Simulation summary

compound  symmetry  functional  E_form [eV atom⁻¹]
HgIn2Se3S  P1, #1  r2SCAN+rVV10  -0.58